Computed values

Crystal & Symmetry & Theory & Enthalpy of formation [eV/atom] \\
\hline
CoMgRhSn & F-43m & DFT-r2SCAN & -0.33 \\
Ca2O6OsY & P21/c & DFT-r2SCAN & -2.75 \\
AlScTi2 & Cmcm & DFT-r2SCAN & -0.22 \\
AlGePt5 & P4/mmm & DFT-r2SCAN & -0.60 \\
C10H8ClN3O4 & P-1 & r2SCAN+rVV10 & -0.19 \\
B4Nb3Ru10Sc3 & Amm2 & DFT-r2SCAN & -0.60 \\
Sc2Co3Si & R-3m & DFT-r2SCAN & -0.49 \\
CaNiRh2B & P4/mmm & DFT-r2SCAN & -0.43 \\
SrCu3Ge & P4/nmm & DFT-r2SCAN & -0.20 \\
C4H12I3O2S2Tl & C2/c & r2SCAN+rVV10 & -0.31 \\
TiNiRuPt & Pmmm & DFT-r2SCAN & -0.59 \\
F6HgLaNa & P3 & DFT-r2SCAN & -3.20 \\